* ordered MnP0.25As0.75 [Pm, No. 6], +1.2% strain applied along the [001] axis: HSE06 magnetization M 1.4 μB/atom
* VCo7 [P-6m2, No. 187]: SCAN+rVV10 (remark: doubtful) magnetization M 1.1 μB/atom
* MnFeCo2Ni4 [Pmm2], -1.5% biaxial strain in the (001) plane: PBEsol magnetization M 1.3 μB/atom
* RuNiPtGa [F-43m], on the lattice of RuNiPtAl: LDA magnetization M 0.0 μB/atom